First-principles data

With DFT-PBEsol, we obtain for Sc2OS2 in P4/nmm a density of states within about 0.2 eV of the Fermi level of 0.191 states/eV per atom. With MS-PBEl, we obtain for SrO4 in C2/c a density of states within about 0.2 eV of the Fermi level of 0.981 states/eV per atom. Calculations on Cu2Ag7 intermetallic in P-31m with r2SCAN+D4 yield a density of states within about 0.2 eV of the Fermi level of 0.229 states/eV per atom. Calculations on VRh3 intermetallic in Pm-3m with DFT-PBEsol yield a density of states within about 0.2 eV of the Fermi level of 0.588 states/eV per atom and a mean Fermi velocity of 4.902 10⁵ m/s.